With ωB97M-V//ωB97X-D3(BJ), we obtain for the reactant-complex minimum on the gas-phase potential energy surface for Al(CH$_{3}$)$_{3}$ + Si(OH)(NH$_{2}$)$_{3}$ → Al(OSi(NH$_{2}$)$_{3}$)(CH$_{3}$)$_{2}$ + CH$_{4}$ (singlet; second reactant: a molecular model of a silanol on nitride; surface modeled: silicon nitride) (remark: not checked against measurements) a relative enthalpy at 298 K (vs. separated reactants) of -107.5 kJ mol⁻¹.